| crystal | symmetry | case | theory | remark | result | measured |
|---|---|---|---|---|---|---|
| monoclinic (P21/c) Hf0.5Zr0.5O2 with N on 1.56% of the anion sites and F on 1.56% of the anion sites | - | relaxed lattice parameters and positions (zero stress), one Hf16Zr16O62NF SQS, no configurational averaging | hybrid DFT (HSE06) | not checked against measurements | shortest edge length of the pseudo-cubic unit cell 5.146 Å; length of the middle pseudocubic axis 5.186 Å; maximum pseudocubic lattice parameter 5.316 Å | - |
| Ir(111), with a quarter layer of O in fcc hollows (2×2) | - | C atom (bonded to H and 2 C, and to Ir of the surface) of intact adsorbed MgCp2, coverage 0.98 per nm² | PBEsol ΔSCF on r2SCAN+rVV10 geometries | not checked against measurements; partly dissociated, with a bond stretched by over 18% | core-level C 1s binding-energy shift (relative to C bonded to H, 2 C and Mg in gaseous MgCp2, after adding the adsorbate-free surface's work function) -0.48 eV | - |
| glassy InGaZnO4 | - | Ga atom (bonded to 4 O; 2.66 Å from the defect) at an O vacancy holding one H (charge -1; as H on metal; the missing O was bonded to 3 In and 1 Zn; nearest metals Zn at 1.7 Å, In at 2.0 Å, In at 2.3 Å, In at 2.3 Å and Zn at 3.0 Å) | LAK on r2SCAN geometries | such values missed their lab check; a learned potential made the glass; it may ionize in a larger cell; metals trap two of the electrons, and in HSE06 such forms are almost never as stable as charge +1 | quadrupole interaction constant C_Q of the ⁷¹Ga nucleus -18.0 MHz | - |
| zinc blende Al0.67Sc0.33N with Ca on 6.25% of the cation sites and compensating vacancies on 2.08% of the N sites | - | stress-free, one quasi-random Al29Sc16Ca3N47 cell | r2SCAN+rVV10 | not checked against measurements | cell parameter a 4.587 Å | - |
| gaseous IrCl(PF3)2⁺ | - | doublet, cation of: chlorobis(trifluorophosphine)iridium | ωB97X-D3(BJ) | - | lowest Hirshfeld spin population on one trifluorophosphine ligand 0.01; highest Hirshfeld spin population on one trifluorophosphine ligand 0.03 | - |
| reaction Ti(CH3NCH2)(N(CH3)2)3* → Ti(N(CH3)2)3* + CH3NCH2* on Al-terminated Al3Ti(110) | - | - | RPBE//rev-vdW-DF2 | the barrier may be too low, as DFT didn't follow the whole path | ETS − EIS, with the adsorbed reactant as initial state 0.83 eV | - |
| zinc selenide | - | Zn-site Cu (Cu(Zn)) | hybrid DFT (HSE06) | less sure for a partly filled d or f shell; the host's gap may be too narrow; this method missed its lab check | charge-state transition level (0/-) referenced to the VBM 0.68 eV; charge-state transition level (0/-) under the CBM 1.74 eV | ZnSe (F-43m): defect level above the valence band 0.7 eV (for Cu, acceptor, approximate), defect level below the conduction band 1.98 eV (single crystal, for Cu, acceptor, Cu on Zn site, singly negative to neutral) |
| amorphous Al2O3 with 7.2 OH per nm² | - | reaction C6H5S* + H2 → PhSH + H* at a full inhibitor layer of benzenethiol (bound by PhSH + OH* → C6H5S* + H2O; 2.7 per nm²), 1.11 nm² cell | r2SCAN+rVV10 | this method missed its lab check on layers' densities and losses; one patch of a glass that a learned potential made; the reference surface relaxed to a lower form; the slab has a lower form | reaction energy with the products still adsorbed, referenced to the separated reactants 0.77 eV; overall energy change of reaction from isolated reactants to isolated products 1.75 eV; E_des of the gaseous product 0.97 eV | - |
| ruthenium aluminide | Pm-3m | suspended (111)-oriented film, 0.78 nm in thickness,, 9 atomic layers thick, Al-terminated top and bottom, top side covered with 6.5 ordered F adatoms per nm², current in the [1-21] direction at 300 K | PBEsol on rescaled r2SCAN geometries | not checked against measurements | G_ball/W 6.08 G₀/nm; ballistic conductance per unit cross-sectional area 0.609 ×10¹⁵ S/m²; area-normalized ballistic conductance relative to bulk 0.443; conductivity relative to bulk at the same constant relaxation time 0.255; ballistic conductance ratio G/G_clean (same crystallographic direction) 1.14 | - |
| the aqueous equilibrium [HfF6]²⁻ + F⁻ ⇌ [HfF7]³⁻ | - | - | PBE0-D3(BJ)/SMD//B3LYP-D4 with no outer waters | the same calculation in ωB97M-V/SMD missed its lab check; the method's mean absolute error on like measurements is 8.8 log units | lg K for complex formation at 25 °C -4.2 | - |
| reaction Cu(cyclo[CCH2CH2CHCHCH2CH2CH])* → Cu* + cyclo[CCH2CH2CHCHCH2CH2CH]* on Al-terminated θ-CuAl2(001) | - | - | harmonic transition-state theory on RPBE//rev-vdW-DF2 | the surface itself rearranges; the saddle has no imaginary mode on a rigid slab | log10 of the forward rate constant in s⁻¹ at 200 °C 9.4; log10 of the forward rate constant in s⁻¹ at 300 °C 10.0; log10 of the forward rate constant in s⁻¹ at 400 °C 10.5; common logarithm of the rate constant of the back reaction in s⁻¹ per site, at 300 °C and unit coverages 9.4 | - |
| CH3CO* → CH3C* + O* on Ni(111) | - | - | optB88-vdW//rev-vdW-DF2 | the same calculation in rev-vdW-DF2 missed its lab check | ETS − EIS, with the adsorbed reactant as initial state 0.96 eV | - |
| Mo(110) slab with a p(2×1) array of O adatoms in threefold-coordinated hollows (½ monolayer) | - | C atom (bonded to 3 H and C) of intact adsorbed BuOH, 0.89 nm⁻² coverage | r2SCAN ΔSCF on r2SCAN+rVV10 geometries | its lab check passed, but had no case like this; the hole is probably overscreened in this small cell | BE(C 1s) relative to the Fermi edge with single-line experimental calibration 285.04 eV | - |
| glassy Ga2O3 | - | Ga atom (neighbours O at 1.84, 1.85, 1.89 and 1.91 Å; nearest metal Ga at 3.01 Å; 4.41 Å from the defect) at an O vacancy holding one H (charge 0; as H on metal; the missing O was bonded to 3 Ga; nearest metals Ga at 1.8 Å, Ga at 1.8 Å, Ga at 2.5 Å, Ga at 3.1 Å and Ga at 3.4 Å) | HSE06 on r2SCAN geometries | not checked against measurements; a learned potential made the glass; this method's Ga and In couplings were 30 to 70% too small in two measured radicals; the isotropic part lacks core polarization; this form is never the stable one in HSE06 | A_iso(⁶⁹Ga) 87.0 MHz; principal value of A(⁶⁹Ga) with the smallest magnitude 83.0 MHz; ⁶⁹Ga hyperfine tensor eigenvalue of second-largest magnitude 84.0 MHz; ⁶⁹Ga hyperfine tensor eigenvalue of greatest magnitude 95.0 MHz | - |
| Cl-covered Ge(111) with one adatom bound to each topmost Ge | - | etch step (*Ge)3GeCl + NH3(g) → (*Ge)3Ge(NH2) + HCl(g) (NH3 replacing Cl), periodic slab with a lateral area of 1.25 nm² | r2SCAN+rVV10 | other bonds change too | ΔZPE‡ (relative to the adsorbed state) -0.07 eV; ZPE correction to the transition-state energy relative to the separated reactants -0.04 eV; ΔZPE of reaction (isolated reactants to isolated products) -0.09 eV | - |
| Hf/N-terminated HfN(100) with an adlayer of O atoms | - | simulation cell of 1.03 nm² in the surface plane | harmonic free energies on RPBE//rev-vdW-DF2 | not checked against measurements; rough, and ignores reactions; a lower bound, as no denser layer was counted | equilibrium surface coverage at 200 °C under 10 Pa of O2 6.8 per nm²; equilibrium surface coverage at 300 °C under 10 Pa of O2 6.8 per nm²; equilibrium surface coverage at 400 °C under 10 Pa of O2 6.8 per nm² | - |